According to LDA (SIESTA, on a learned potential's structure, single-ζ), a (10-13) grain boundary in Ru with O in hole 1 and O for its tight atom has a resistance-area product of 0.609 fΩ m².
At the LDA (CP2K, on a learned potential's structure, transmission mesh ang: 130) level, a Σ7(123) grain boundary in Mo with a vacancy at the loose site in a 2-fold supercell shows a resistance-area product of 0.83 fΩ m².
According to LDA (SIESTA, on a learned potential's structure, single-ζ), a Σ17(410) grain boundary in Cu with substitutional C at the tight site has a resistance-area product of 0.495 fΩ m².
According to LDA (CP2K, on a learned potential's structure, mesh ang: 28, transmission mesh ang: 130), a Σ5(210) copper grain boundary with the atom at its most open site removed and the atom at its most crowded site replaced by sulfur has a resistance-area product of 0.748 fΩ m².
According to LDA (SIESTA, on a learned potential's structure, basis: double-ζ polarised), the Cu Σ17(223) GB with interstitial O at site 1 has a resistance-area product of 0.472 fΩ m².
According to r2SCAN (our DFT code, on a learned potential's structure), a Σ11(113) GB in Mo with interstitial S at site 2 has a resistance-area product of 1.037 fΩ m².
At the r2SCAN (our DFT code, on a learned potential's structure, transmission mesh ang: 130) level, a (100) twist grain boundary (Σ = 5) in copper in its second atomic arrangement shows a resistance-area product of 0.185 fΩ m².
At the LDA (CP2K, unrelaxed, basis: double-ζ polarised, mesh ang: 28, reach ang: 12, transmission mesh ang: 130) level, the (10-11) grain boundary of ruthenium shows a resistance-area product of 0.285 fΩ m².